Mo$_{3}$Cr$_{2}$C$_{2}$N$_{3}$ (I4mm) by HSE06 hybrid DFT (remark: doubtful) => largest atomic spin magnetic moment 2.867 μB
FeCoCd (P6$_{3}$/mmc) by TM => net magnetization 1.4 Bohr magnetons per atom
WFePt$_{6}$ (P4/mmm) by DFT (PBEsol) => longitudinal wave speed c$_{L}$ in a polycrystal 4.635 km s⁻¹, polycrystalline shear wave velocity 2.357 km s⁻¹, elastic Debye temperature θ$_{D}$ 321.0 K
ScRhGe (P$\bar{6}$2m) by r2SCAN+rVV10 => volume per atom 16 Å³ per atom